Computed values

[optB86b-vdW] bilayer of ZrSSe (S-Zr-Se from the bottom) on GaSe midway between AbbA BaC and AbbA CbA stacking, sites lettered from the bottom, anions in capitals, strained to a common lattice (remark: not checked against measurements): ΔV (top vacuum − bottom vacuum) = -117.6 mV
[optB86b-vdW] a bilayer of HfSSe (S-Hf-Se from the bottom) on HfS2 in AbC AcB stacking, sites lettered from the bottom, anions in capitals, strained to a common lattice (remark: not checked against measurements): ΔV (top vacuum − bottom vacuum) = 43.4 mV, ω_shear (rigid layers) = 12.7 1/cm, LB mode frequency (rigid-layer approximation) = 29.9 1/cm
[HSE06-D3(BJ) on r²SCAN+rVV10 geometries] PtSSe (Se/Pt/S, bottom to top) atop monolayer HfS2, AbC AcB stacking, sites lettered from the bottom, anions in capitals, strained to a common lattice (remark: not checked against measurements): ΔV (top vacuum − bottom vacuum) = -795.7 mV
[HSE06-D3(BJ) on r²SCAN+rVV10 geometries] bilayer of GaSe-type Ga2SSe (Se-Ga-Ga-S from the bottom) on SnS2 in AbC AbbA stacking, sites lettered from the bottom, anions in capitals, strained to a common lattice (remark: not checked against measurements): ΔV (top vacuum − bottom vacuum) = -187.6 mV
[optB86b-vdW] a bilayer of GaSe-type Ga2SSe (S-Ga-Ga-Se from the bottom) on H-MoTe2 in AbA BaaB stacking, sites lettered from the bottom, anions in capitals, strained to a common lattice (remark: not checked against measurements): ΔV (top vacuum − bottom vacuum) = 251.7 mV, ω_shear (rigid layers) = 14.5 1/cm, LB mode frequency (rigid-layer approximation) = 26.5 1/cm
[rev-vdW-DF2] ZrSSe (S-Zr-Se from the bottom) on ZrSe2 bilayer midway between AbC AbC and AbC BcA stacking, sites lettered from the bottom, anions in capitals, strained to a common lattice (remark: not checked against measurements): ΔV (top vacuum − bottom vacuum) = -65.6 mV
[HSE06-D3(BJ) on r²SCAN+rVV10 geometries] bilayer of WSiGeN4 (N-Si-N-W-N-Ge-N from the bottom) on MoSi2N4 midway between AbBcBbA BaAcAaB and AbBcBbA CbBaBbC stacking, sites lettered from the bottom, anions in capitals, strained to a common lattice (remark: not checked against measurements): ΔV (top vacuum − bottom vacuum) = -563.2 mV
[optB86b-vdW] AbC AbC-stacked SnSSe/ZrSe2 heterobilayer with SnSSe on top, ordered Se-Sn-S from the bottom, sites lettered from the bottom, anions in capitals, strained to a common lattice (remark: not checked against measurements): ΔV (top vacuum − bottom vacuum) = -333.1 mV, ω_shear (rigid layers) = 17.1 1/cm, LB mode frequency (rigid-layer approximation) = 31.8 1/cm
[HSE06-D3(BJ) on r²SCAN+rVV10 geometries] HfSSe (Se/Hf/S, bottom to top) atop monolayer ZrS2, AbC AcB stacking, sites lettered from the bottom, anions in capitals, strained to a common lattice (remark: not checked against measurements): ΔV (top vacuum − bottom vacuum) = 88.8 mV
[optB86b-vdW] AbC AbC-stacked ZrSSe/HfSe2 heterobilayer with ZrSSe on top, ordered S-Zr-Se from the bottom, sites lettered from the bottom, anions in capitals, strained to a common lattice (remark: not checked against measurements): ΔV (top vacuum − bottom vacuum) = -51.8 mV, ω_shear (rigid layers) = 16.8 1/cm, LB mode frequency (rigid-layer approximation) = 32.6 1/cm
[HSE06-D3(BJ) on r²SCAN+rVV10 geometries] bilayer of H-WSeTe (Se-W-Te from the bottom) in AbA CaC stacking, sites lettered from the bottom, anions in capitals (remark: not checked against measurements): ΔV (top vacuum − bottom vacuum) = 1491.7 mV
[HSE06-D3(BJ) on r²SCAN+rVV10 geometries] an antiparallel bilayer of CdI2-type ZnI2 in AbC AcB stacking, sites lettered from the bottom, anions in capitals (remark: not checked against measurements): ΔV (top vacuum − bottom vacuum) = 4.9 mV